1. Nb₂BiSbS₄ (P3̄m1, no. 164), -1% biaxial strain in the (0001) plane: PBE V/N 21.3 Å3/atom
2. FeMnTe₂, two-dimensional crystal, -1% uniaxial strain in its plane, at right angles to a shortest lattice vector: PBEsol work function φ 4.40 eV